r2SCAN with spin–orbit coupling run on C₄H₁₂N₂O₈P₂Zn₂ [P1̄, no. 2] finished: spin splitting ΔE_VB = 0.00 meV, spin-splitting parameter α of the valence band = 0.00 eV Å, magnitude of the conduction-band spin splitting = 0.00 meV, conduction-band spin-splitting coefficient α = 0.00 eV Å
r2SCAN with spin–orbit coupling run on AcScGa2O6 [R-3] finished: spin splitting ΔE_VB = 0.00 meV, spin-splitting parameter α of the valence band = 0.00 eV Å, magnitude of the conduction-band spin splitting = 0.00 meV, conduction-band spin-splitting coefficient α = 0.00 eV Å